Simulation summary

Crystal, Case, Method, Remark, Result
"(100) face of silicon, 2×1 reconstructed and covered with one hydrogen per dimer atom, after 1.7 hydrogen atoms per square nanometer are swapped for fluorine", "recoil ejection of SiF from the surface, kick along the outward normal to the group SiF as a whole, which has 3 Si-Si bonds to the surface and whose Si lies 1.51 Å below the highest atom, 1.18 nm² cell at 0 K", PBEsol on r2SCAN geometries, the same calculation in r2SCAN missed its lab check on differences between elements' cohesive energies, frozen-geometry removal energy E_rem of neutral SiF 6.41 eV
α-cristobalite SiO2(101) with 4.9 F per nm², "recoil ejection of F from the surface, kick along the outward normal to the F atom, which has 1 F-Si bond to the surface and is outermost, 1.63 nm² cell at 0 K", r2SCAN meta-GGA, not checked against measurements, energy cost of removing a neutral fluorine atom with all atomic positions fixed 7.06 eV